Crystal  Space group  Case  Theory  Remark  Result
rhombohedral Bi₃SbTe₆  R3̄m, No. 166  -  MVS  -  calculated energy band gap 0.97 eV
trigonal BaRhAsO₆  P3̄1c, No. 163  -  MACE-MPA-0 (machine-learned potential)  -  VRH shear modulus G 37.84 GPa; Young's modulus (Voigt–Reuss–Hill average) 100.8 GPa; C11 186.8 GPa; C12 94.09 GPa; C13 51.94 GPa; C33 145.7 GPa
Mg2RhAl3  R-3m  at 10 GPa  HSEsol  -  calculated energy band gap 0.00 eV
orthorhombic K₃TaSe₃Te  Cmc2₁, No. 36  -  HSE06  -  formation enthalpy -1.16 eV atom⁻¹
Sr2FeAsO6  I4/m  no spin  HLE17  -  589 nm reflectivity 18.42 %; refractive index at 589 nm 2.241; extinction coefficient κ (λ = 589 nm) 0.696; refractive index at 193 nm 1.679; extinction coefficient κ (λ = 193 nm) 0.530
monoclinic Sc₂Pd₄ZnIn  C2/m, No. 12  R3̄m-type ordering  PET-OMAD-S (machine-learned potential)  -  volume 16.2 Å³/atom
orthorhombic TaAs₂PO₁₀  Fmmm, No. 69  pressurized to 8 GPa  r2SCAN  -  volume 9.4 Å³/atom
monoclinic C₁₂H₈AuN₅O₃  C2, No. 5  -  r2SCAN+D4+SOC  -  average electron effective mass 3.95 m0
RhCo2Ni2Al5  P4/mmm  -  PBEsol  -  N(E) within ~0.2 eV of EF 0.514 states/eV per atom; VRH shear modulus G 96.21 GPa; Young's modulus (Voigt–Reuss–Hill average) 246.6 GPa; C11 274.3 GPa; C12 142.5 GPa; C13 151.2 GPa
monoclinic LiCe₂OsO₆  P2₁/c, No. 14  -  HSE06  -  maximum site-projected spin moment 0.930 Bohr magnetons
orthorhombic BeHgZnS₃  Imm2, No. 44  -  PBEsol  -  median of the energy distribution of optical transitions 5.707 eV
PdCu6Al7  P2/m  -  vdW-DF  doubtful: it includes the strain energy of another functional's geometry  formation enthalpy -0.22 eV atom⁻¹
MgAl2SnO6  R3  -  HSE06  -  volume 9.7 Å³/atom
VCu  Pm-3m  -  HSE06  -  calculated energy band gap 0.00 eV
trigonal NaLiCuF₆  P3̄1m, No. 162  -  PBEsol  -  N(E) within ~0.4 eV of EF 0.807 states/eV per atom; spin polarization ratio near the Fermi energy -26.66 %; maximum site-projected spin moment 1.052 Bohr magnetons
orthorhombic Sc₂Se₂Te  Immm, No. 71  (001) in-plane biaxial strain of +1%, no out-of-plane cell relaxation  r2SCAN  -  hole effective mass mh* harmonically averaged over directions 0.266 m0; ΔE vs. the undeformed cell 2.323 meV per atom; mean biaxial stress (tension positive) 1.349 GPa